Computed values

At the r2SCAN+rVV10 level, CsPd2Cl8 in P2/m shows a CIELAB lightness L* of 66, a CIE a* of -6, a color parameter b* of 5 and a C* value in CIELAB color space of 8.
At the r2SCAN+rVV10 level, BaLaPdS3 in Cmcm shows a CIELAB lightness L* of 50, a CIE a* of 3, a color parameter b* of -6 and a C* value in CIELAB color space of 7.
According to DFT (r2SCAN), Zr2Rh4Ir2B in I4/mmm has a CIELAB lightness L* of 76, a CIE a* of 4, a color parameter b* of -6 and a C* value in CIELAB color space of 7.
According to DFT (r2SCAN), TaZn2 in Fd-3m has a CIELAB lightness L* of 76, a CIE a* of 0.00, a color parameter b* of 6 and a C* value in CIELAB color space of 6.
According to DFT (r2SCAN), Ta2Ga in I4/mcm has a CIELAB lightness L* of 77, a CIE a* of 1, a color parameter b* of 1 and a C* value in CIELAB color space of 1.
At the DFT (r2SCAN) level, SrInGa in C2/m shows a CIELAB lightness L* of 83, a CIE a* of -4, a color parameter b* of -1 and a C* value in CIELAB color space of 4.
At the DFT (r2SCAN) level, MgRhGa2 in Cmcm shows a CIELAB lightness L* of 75, a CIE a* of 1, a color parameter b* of -2 and a C* value in CIELAB color space of 2.
At the DFT (r2SCAN) level, Ti3FeB7 in Cmcm shows a CIELAB lightness L* of 77, a CIE a* of -1, a color parameter b* of 2 and a C* value in CIELAB color space of 2.
According to r2SCAN+rVV10, La6P5Te in C2/m has a CIELAB lightness L* of 63, a CIE a* of 2, a color parameter b* of 1 and a C* value in CIELAB color space of 2.
According to DFT (r2SCAN), TaNb3In2C2 in P3m1 has a CIELAB lightness L* of 74, a CIE a* of 2, a color parameter b* of -4 and a C* value in CIELAB color space of 5.
At the DFT (r2SCAN) level, GdB4 (gadolinium tetraboride) in P4/mbm shows a CIELAB lightness L* of 66, a CIE a* of 2, a color parameter b* of 7 and a C* value in CIELAB color space of 7.
According to DFT (r2SCAN), Sr2Pd4Zn3Sn in P-4m2 has a CIELAB lightness L* of 84, a CIE a* of -3, a color parameter b* of 11 and a C* value in CIELAB color space of 11.
According to DFT (r2SCAN), AuAl7 in Fm-3m has a CIELAB lightness L* of 92, a CIE a* of 1, a color parameter b* of -1 and a C* value in CIELAB color space of 1.
According to DFT (r2SCAN), USn3 in Pm-3m has a CIELAB lightness L* of 85, a CIE a* of 0.00, a color parameter b* of 3 and a C* value in CIELAB color space of 3.
At the DFT (r2SCAN) level, YMo2Fe2 in I4/mmm shows a CIELAB lightness L* of 81, a CIE a* of -3, a color parameter b* of -2 and a C* value in CIELAB color space of 4.
According to DFT (r2SCAN), IrZn2 in I4/mmm has a CIELAB lightness L* of 76, a CIE a* of 3, a color parameter b* of 2 and a C* value in CIELAB color space of 4.
According to DFT (r2SCAN), Y2Pt2Zn15 in R-3m has a CIELAB lightness L* of 81, a CIE a* of 4, a color parameter b* of 4 and a C* value in CIELAB color space of 5.
According to DFT (r2SCAN), La4AgZn3 in P4/mmm has a CIELAB lightness L* of 82, a CIE a* of -2, a color parameter b* of 0.00 and a C* value in CIELAB color space of 2.
According to DFT (r2SCAN), MgRh3Ir2 in C2/m has a CIELAB lightness L* of 88, a CIE a* of 0.00, a color parameter b* of 1 and a C* value in CIELAB color space of 1.
According to DFT (r2SCAN), La2RhGe in P21/m has a CIELAB lightness L* of 73, a CIE a* of 3, a color parameter b* of 0.00 and a C* value in CIELAB color space of 3.
At the r2SCAN+rVV10 level, Ra3In2Bi4 in C2/m shows a CIELAB lightness L* of 71, a CIE a* of -1, a color parameter b* of -2 and a C* value in CIELAB color space of 2.
At the DFT (r2SCAN) level, La2Mg6Sn3 in P-62m shows a CIELAB lightness L* of 80, a CIE a* of 7, a color parameter b* of -3 and a C* value in CIELAB color space of 7.
According to DFT (r2SCAN), Sr5Zn4In in P4/mmm has a CIELAB lightness L* of 83, a CIE a* of -1, a color parameter b* of 0.00 and a C* value in CIELAB color space of 1.
According to DFT (r2SCAN), Ba2Au4Ge3As in P-4m2 has a CIELAB lightness L* of 74, a CIE a* of 2, a color parameter b* of 0.00 and a C* value in CIELAB color space of 2.